Calculated properties

Task: estimate the DFT (LDA) result for PtNiSi (F-43m).
Answer: density of states within about 0.2 eV of the Fermi level 0.578 states/eV per atom and mean Fermi velocity 6.919 10⁵ m/s

Task: estimate the PET-OMat-S (machine-learned potential) result for AlGaIn4Sb6 (Pm, no. 6).
Answer: volume 34.3 Å³ per atom

Task: estimate the DFT (PBE) result for Li8TiO6 (P63cm).
Answer: calculated band gap 4.18 eV

Task: estimate the DFT (PBE) result for FeLiF4 (I41/amd, no. 141) (7.5 GPa) (remark: not the ground state; doubtful).
Answer: calculated band gap 1.08 eV